Calculated properties

AlInPAs (R3m, No. 160), (11-20) facet, 10.1 Å slab by DFT-PBE -> electron affinity 4.19 eV